Computed values

- rock-salt ZrN [Fm-3m], element: N, hole: whole: r2SCAN, with a whole hole first inflection point of the N K-edge with a full core hole 397.4 eV, N K-edge first-peak energy with a full core hole 400.2 eV, absorption cross-section at the first N K-edge peak with a full core hole 1.547 Mb, N K-edge XAS energy at maximum intensity, E_max (FCH) 400.2 eV
- orthorhombic ZnSnN2 [Pna21], element: N, hole: whole: r2SCAN, with a whole hole first inflection point of the N K-edge with a full core hole 398.0 eV, N K-edge first-peak energy with a full core hole 398.8 eV, absorption cross-section at the first N K-edge peak with a full core hole 1.351 Mb, N K-edge XAS energy at maximum intensity, E_max (FCH) 402.0 eV